DFT results

Q: What does r²SCAN+rVV10 give for the reaction SiCl3* → SiCl2* + Cl* (further dissociation; following Si2Cl6 → SiCl3* + SiCl3*; the grafted Si is bonded to no atom of the surface; SiCl3 = trichlorosilyl) on bare TiN(100) (1.16 nm² cell) (remark: not checked against measurements; its electronic state is in doubt)?
A: The activation energy is 0.78 eV and the reverse barrier is 0.80 eV.

Q: What does r²SCAN+rVV10 give for the reaction SiH4(g) → SiH3* + H* (dissociative adsorption) at the two atoms of one dimer (bare Ge and bare Ge) on clean Si(001)-2×1, with its top three layers of Ge (2.36 nm² cell) (remark: not checked against measurements)?
A: The pre-reaction adsorption energy, negative when bound is -0.39 eV and the reaction energy relative to the separated reactants is -1.50 eV.

Q: What does r²SCAN give for interstitial Ta in zinc-blende InP in F-43m (in the lowest form on its migration path) (remark: this method missed its lab check)?
A: The lowest eigenvalue of the elastic dipole tensor in charge state +4, with the Fermi level at the VBM (positive for lattice expansion) is 14.2 eV, the second-largest principal value of the elastic dipole tensor Pij at q = +4 with the Fermi level at the valence band edge (positive sign for expansion) is 14.6 eV and the highest principal component of the elastic dipole tensor, P_max (charge state +4, Fermi level at the valence band maximum, positive for expansion of the host) is 15.9 eV.

Q: What does r²SCAN on r²SCAN+rVV10 geometries give for a C atom (in CF2; bonded to 2 F, and to O and Si of the surface) of reacted CF2 (inserted into a surface Si-O bond) on amorphous SiO2 with 4.1 F per nm² (coverage 0.69 per nm²) (remark: one small patch, and a learned potential made the glass; the surface is metastable, as it has a lower form; other products may be lower)?
A: The atoms-in-molecules (AIM) charge on C in the ground state is 1.20 e, the final-state partial charge on C from Bader analysis, including the charge of the core hole is 0.55 e and the Bader electrons gained by the adsorbate upon core-hole creation (overestimates the charge transfer) is 0.82.

Task: estimate the RPBE on r²SCAN geometries result for Co on N's site in TaN in P-62m (rich limits set by the pure elements or spontaneous vacancies, ignoring other compounds) (remark: not checked against measurements; may not be converged with the cell's size).
Answer: solution energy of Co under Ta-rich conditions, relative to bulk Co 3.63 eV and solution energy of Co under N-rich conditions, relative to bulk Co 5.60 eV

Task: estimate the r²SCAN result for the 11 O atoms (those within 4 Å of the defect) at an O vacancy (charge 0; the missing O was bonded to 1 In and 3 Zn; nearest metals Zn at 1.5 Å, Zn at 1.6 Å, Zn at 1.6 Å, In at 2.4 Å and Zn at 3.6 Å) in a-In–Ga–Zn–O with cation ratio In:Ga:Zn = 1:1:4 (remark: not checked against measurements; a learned potential made the glass).
Answer: average initial-state O 1s BE shift vs. the same atoms in the defect-free cell 0.03 eV

Q: What does HSE06 give for a nickel-on-titanium substitution in rhombohedral ordered PbZr0.5Ti0.5O3 in R3m?
A: The minimum Ni–O interatomic distance in charge state -4 is 1.81 Å and the Δr(Ni) from the lattice site, q = -4 is 1.18 Å.

Q: What does PBEsol ΔSCF on r²SCAN+rVV10 geometries give for an O atom (in CH3O; bonded to C, and to Ti of the surface; accepting an H bond from O) of the adsorbed product of the step OH* + MeOH → OMe* + H2O on hydroxylated anatase TiO2(001) slab with 4.7 terminally bound OH per nm² of surface (at a coverage of 0.78/nm²) (remark: not checked against measurements; the real surface's full reconstruction is left out; the product may have lower forms)?
A: The O 1s core-electron binding energy shift (ΔCEBE) relative to O bonded to H and C in an isolated methanol molecule is -2.10 eV.

Task: estimate the HSE06-D3(BJ)//r²SCAN+rVV10 result for the reaction O-H* + O-AlMe2* → (O)2AlMe* + CH4 (later ligand exchange; following O-H* + AlMe3 → O-AlMe2* + CH4; the grafted Al is bonded to one O and one OH of the surface) on hydroxylated monoclinic HfO2(-111) surface bearing 2.3 terminal OH and 2.3 bridging OH per nm² (simulation box cross-sectional area: 1.31 nm2).
Answer: calculated pre-reaction bandgap of the thin slab with surface states included 5.36 eV, vacuum-aligned highest occupied eigenvalue of the initial slab -7.18 eV, slab LUMO energy relative to vacuum before the reaction step -1.82 eV, calculated thin-slab band gap with surface states for the activated complex 5.39 eV, calculated post-reaction bandgap of the thin slab with surface states included and any volatile product desorbed 5.49 eV and highest occupied level of the slab relative to the vacuum level after the reaction and removal of any gaseous product -7.51 eV

Q: What does HSE06 on r²SCAN geometries give for a Zn atom (bonded to 4 O and 1 H; to 5 O without the defect; 2.22 Å from the defect) at an O vacancy holding one H (charge +1; as H on metal; the missing O was bonded to 2 In and 2 Zn; nearest metals In at 1.8 Å, In at 2.1 Å, Zn at 2.4 Å, Zn at 2.7 Å and Zn at 2.9 Å) in a-In–Ga–Zn–O with cation ratio In:Ga:Zn = 5:1:6 (remark: such values missed their lab check; a learned potential made the glass; includes a lasting rearrangement of the glass)?
A: The ⁶⁷Zn quadrupolar coupling constant C_Q is 19.3 MHz.

Task: estimate the PBEsol on HSE06 geometries result for interstitial Ru in 4H-SiC in P63mc (4H polytype, charge -1, spin 1/2, about C1 symmetry, nucleus: Si with 4 C at 1.86 to 2.01 Å and 1 Ru at 2.28 Å, 2.28 Å from the atom with the most spin) (remark: the isotropic part lacks core polarization).
Answer: isotropic HFCC of ²⁹Si 9.13 MHz and anisotropic part b of the silicon-29 hyperfine interaction (where A∥ = a + 2b) -0.46 MHz

Task: estimate the HSE06 (relaxed in HSE06) result for interstitial hydrogen in amorphous indium gallium tin oxide (In:Ga:Sn = 4:1:1) (remark: a learned potential made the glass; not checked against measurements; some of its traps are shallow in r2SCAN, and may ionise in a larger cell).
Answer: SD over sites of E(OH beside 2 trapped e⁻) − E(hydride) at q = -1 0.48 eV

Task: estimate the ωB97M-V//ωB97X-D3(BJ) result for the gas-phase oxidative addition Pt(acac)2 + N2H4 → Pt(acac)2(NH2)2 (acac: acetylacetonate) (remark: spin-contaminated).
Answer: transmission coefficient κ (Eckart tunneling, highest TS, 100 °C) 1.3, transmission coefficient κ (Eckart tunneling, highest TS, 200 °C) 1.2, transmission coefficient κ (Eckart tunneling, highest TS, 300 °C) 1.1 and transmission coefficient κ (Eckart tunneling, highest TS, 400 °C) 1.1

Task: estimate the LAK on r²SCAN geometries result for a Ga atom (bonded to 5 O; 3.19 Å from the defect) at interstitial H (charge -1; as H on metal; nearest metals Ga at 1.6 Å, Ga at 2.5 Å, Ga at 3.0 Å, Ga at 3.2 Å and Ga at 3.3 Å) in glassy Ga2O3 (remark: such values missed their lab check; a learned potential made the glass; usually not the lowest form at this charge; includes a lasting rearrangement of the glass).
Answer: quadrupole interaction constant C_Q of the ⁷¹Ga nucleus 16.9 MHz

Q: What does HSE06 give for interstitial H near the interface of SiO2 on relaxed Si0.25Ge0.75(001) (depth of 2.8 Å in amorphous SiO2 from interface 2, 1 Ge neighbor(s) in charge state +1, 1 H neighbor(s) in charge state -1) (remark: one site in one model; the defect moves or rebonds away from this site; its depth differs with its charge; this method missed its lab check)?
A: The U_eff (q = 0) is 0.13 eV.

Q: What does RPBE on r²SCAN geometries give for vacancy-assisted gallium migration in tetragonal titanium aluminum nitride (TiAlN2) in I41/amd (ordered alloy, substitutional on the N site, paired with a N vacancy) (remark: not checked against measurements; activation energies built on it missed their lab check)?
A: The activation energy for migration in three dimensions is 3.37 eV and the highest saddle-point energy for solute jumps, relative to the most stable solute–vacancy pair is 0.84 eV.

Q: What does PBEsol ΔSCF on HSE06 geometries give for an O atom (bonded to 3 Al at 1.80 to 2.09 Å; 3.9 Å from the defect's centre; 2.7 Å into the amorphous Al2O3 from the interface) at interstitial H (charge +1; 0.1 Å into the amorphous Al2O3 from the interface) in a stack of amorphous Al2O3 on amorphous SiO2 (remark: atoms' shifts narrowly missed their lab check; one small model of the interface; includes a wider rearrangement of the stack)?
A: The O 1s BE shift vs. the same atom without the defect is 1.29 eV, the initial-state term of ΔEB(O 1s) relative to the same atom in the defect-free model is 1.35 eV and the core-hole screening contribution to the O 1s shift with respect to the same atom in the absence of the defect is -0.06 eV.

Q: What does r²SCAN on PBEsol geometries give for Al-site S impurity at the 60° dislocation (b = 1/2⟨110⟩) in cubic aluminium in Fm-3m (slip vector 1/2⟨110⟩ on (111), line sense along ⟨110⟩, one defect per 8.5 Å of dislocation length) (remark: this method missed its lab check)?
A: The Eb to the dislocation, positive if attractive is 0.95 eV.

Q: What does r²SCAN give for an O vacancy holding one H (charge 0; as H on metal; the missing O was bonded to 2 Ga and 1 Zn; nearest metals Zn at 1.7 Å, Ga at 1.8 Å, Ga at 2.2 Å, Zn at 3.8 Å and Zn at 3.8 Å) in Ga-Zn-O in the amorphous phase (Ga:Zn at. ratio 2:1) (remark: not checked against measurements; a learned potential made the glass; the structure isn't a minimum in HSE06; it may ionize in a larger cell; this form is never the stable one in HSE06)?
A: The root-mean-square width of the entire electron spin resonance spectrum arising from indium, gallium and hydrogen hyperfine interactions is 127.0 mT, the rms width of the whole ESR spectrum from In, Ga and H hyperfine coupling with the dominant nucleus omitted is 9.5 mT and the participation ratio P of the spin distribution (~170-atom cell, whole cell = 1) is 0.030.

Task: estimate the optB88-vdW//rev-vdW-DF2 result for CH3CH(CH3)NCHCH* → CH3CH(CH3)N* + C2H2* on Al-terminated Ni2Al3(10-11) (remark: the same calculation in rev-vdW-DF2 missed its lab check).
Answer: activation energy from the adsorbed reactant 1.27 eV

Task: estimate the r²SCAN result for an antimony-on-zirconium substitution in monoclinic zirconium oxide in P21/c (N↑ − N↓ equivalent to 1 μB at q = 0 and 0 μB at q = -1) (remark: one charge is never the lowest (negative U); such values missed their lab check).
Answer: reorganization energy in charge state 0, from the optimized geometry of charge state -1 1.01 eV, electron–phonon coupling strength (Huang–Rhys factor) in charge state 0, from the geometry of charge state -1 21, effective phonon energy ħΩ in charge state 0, along the 0/-1 configuration coordinate 40 meV, reorganization energy in charge state -1, from the optimized geometry of charge state 0 1.05 eV, electron–phonon coupling strength (Huang–Rhys factor) in charge state -1, from the geometry of charge state 0 23 and effective phonon energy ħΩ in charge state -1, along the 0/-1 configuration coordinate 39 meV

Task: estimate the transition-state theory on r²SCAN+rVV10 result for the reaction Si-O + CH3OH → Si-OCH3 + H-O of one molecule with one Si-O bond in borophosphosilicate glass with three B and two P to 14 Si (modelled as Si28B6P4O75) (at one 1.61 Å bond picked as typical, with the attacked Si bonded to 4 O, and the leaving O to 2 Si at an angle of 137° to the bond) (remark: not checked against measurements; the glass is a bond-switching model; may be several orders of magnitude too high; the highest of 2 saddles; no tunnelling or back reaction).
Answer: log₁₀ of the elementary-step rate constant in s⁻¹ once the molecule has reached the bond, at 25 °C -12.7 and decadic logarithm of the rate in s⁻¹, normalised per bond, with the dissolved molecules in equilibrium with 1 bar of gas at 25 °C -25.4

Task: estimate the r²SCAN + T-matrix and Boltzmann transport result for a gallium-on-tin substitution in cassiterite (stannic oxide) (defect charge +1, concentration 1e20 cm⁻³, carrier-phonon scattering not included) (remark: this method missed its lab check on dopants that give free carriers; the defect's scattering is probably a little low).
Answer: average phonon-defect relaxation rate 1/τ at 1.5 THz, force-constant change only 2.5 ns⁻¹, average phonon-defect relaxation rate 1/τ at 2 THz, force-constant change only 11 ns⁻¹, average phonon-defect relaxation rate 1/τ at 3 THz, force-constant change only 89 ns⁻¹, average phonon-defect relaxation rate 1/τ at 4 THz, force-constant change only 78 ns⁻¹, average phonon-defect relaxation rate 1/τ at 6 THz, force-constant change only 100 ns⁻¹ and average phonon-defect relaxation rate 1/τ at 8 THz, force-constant change only 100 ns⁻¹

Task: estimate the r²SCAN+rVV10 result for HfS2 in P-3m1 (1T polytype, in tension along [10-10], other stresses relaxed) (remark: not checked against measurements; approximate; only a few wavevectors were tested).
Answer: ideal strength (true stress, limited by phonon instability) 14.4 GPa and engineering strain at which the crystal first becomes unstable in tension 12.9 %

Task: estimate the r²SCAN result for cleavage on the (111) plane of CuAu in P4/mmm (L10 structure) (remark: this method missed its lab check; leaves out plastic flow and lattice trapping).
Answer: Griffith fracture toughness K_Ic (min. over crack front orientations) 0.397 MPa m^0.5 and maximum Griffith mode-I fracture toughness over crack-front directions 0.508 MPa m^0.5

Task: estimate the LC-ωPBE-D3(BJ)/SMD//B3LYP-D4 result for the aqueous cleavage of the Ta-O bond of TaO(OH)2-OTaO(OH)2 (a cluster model of Ta2O5) by two HF (3 further explicit waters, etchant at 1 mol/L, its parts already together, a path on which the metal first binds the new group) (remark: this method missed its lab check; no saddle was found, so a constrained structure stands in for it; includes the metal's uptake of water; the metal may hold too few waters; forms with a further bridge, which can be much lower, were left out).
Answer: ΔG(TS4) vs. separated reactants (Ta–O cleavage, 25 °C) -104.4 kJ/mol

Q: What does rev-vdW-DF2 give for CH3N(CH)CH adsorbed on Pt(111)?
A: The net charge of the adsorbed species by Bader analysis is 0.17 e, the adsorbate-induced work function change, one adsorbate per 1.29 nm² is -1.31 eV and the largest harmonic frequency of the adsorbed species is 3061 1/cm.

Q: What does PBEsol give for Bi on Si's site in beta-Si3N4 in P63/m (charge -1, Bi relaxed off the site, like an interstitial beside a vacancy) (remark: its small supercell probably lowers the symmetry)?
A: The minimum bismuth–nitrogen separation within the combined coordination environment of Bi and its starting site is 2.17 Å, the Bi–N stretching force constant for the nearest N among the neighbors of Bi and of its initial site is 10.2 eV/Å², the Bi–N distance for the 2nd to 3rd nearest N atoms among the neighbors of Bi and of its initial site is 2.20 Å, the spring constant for stretching between bismuth and each of the 2nd through 3rd closest nitrogen atoms adjacent to it or to its initial position is 8.7 eV/Å², the bismuth–nitrogen separation for the 4th closest N in the combined coordination environment of Bi and its unrelaxed site is 3.66 Å and the stretching constant k(Bi–N) for the 4th nearest N among atoms neighboring Bi or its starting site is -0.7 eV/Å².

Task: estimate the r²SCAN+rVV10 result for the reaction P=O + HCl → P(Cl)-OH of one molecule with one P=O bond in phosphosilicate glass (PSG) with P:Si = 1:8 (Si32P4O74 model) (at one 1.45 Å bond picked as typical, with the attacked P bonded to O at 1.45, O at 1.55, O at 1.55 and O at 1.59 Å, and the double bond's O to 1 P, at the transition state) (remark: the glass is a bond-switching model).
Answer: P–O distance for the attacked P and the double-bonded O 1.54 Å, distance between the attacked P and the Cl of the molecule 2.30 Å, Cl(molecule)–H(transferred) distance 3.24 Å and O–H separation, O of the double bond to the transferred H 0.98 Å

Q: What does HSE06 ΔSCF give for a Ga atom (bonded to 5 O at 1.91 to 2.01 Å; 3.7 Å from the defect's centre; 0.6 Å into the amorphous InGaZnO4 from the interface) at a Ga vacancy with added 2 H (charge -1; 2.3 Å into the amorphous InGaZnO4 from the interface) in a stack of amorphous InGaZnO4 with an amorphous Al2O3 overlayer (remark: atoms' shifts narrowly missed their lab check; one small model of the interface; includes a wider rearrangement of the stack; an unsure alignment; the passivant doesn't stay bonded at the defect)?
A: The Ga 2p XPS peak shift toward higher binding energy from the average position inside the amorphous InGaZnO4 before the defect is introduced is -0.40 eV.

Q: What does rev-vdW-DF2 give for the reaction Ru(acac)2(CO)2* → Ru(CH3C(O)CHC(CH2)O)(acac)(CO)2* + H* on Ru(0001) precovered with 5.7 CO per nm² (1.59 nm² cell, acac: acetylacetonate) (remark: this method missed its lab check on clean surfaces' barriers; any barrier to entering the layer is left out)?
A: The TS energy vs. gas-phase reactant is -2.94 eV.

Q: What does harmonic transition-state theory on optB88-vdW//rev-vdW-DF2 give for the reaction cyclo[C(CH3)(NCH3)N(CH3)SiH2]* → cyclo[C(CH3)(NCH3)N(CH3)SiH]* + H* on Ni/Si-terminated NiSi(010) (axes b < a < c) (remark: the same calculation in rev-vdW-DF2 missed its lab check on barriers; a bond is so stretched that an adsorbate may be little more than its pieces; no saddle, as the path falls straight to the products)?
A: The log10(k1/s⁻¹), forward step, T = 200 °C is 13.0, the log10(k1/s⁻¹), forward step, T = 300 °C is 13.1 and the log10(k1/s⁻¹), forward step, T = 400 °C is 13.1.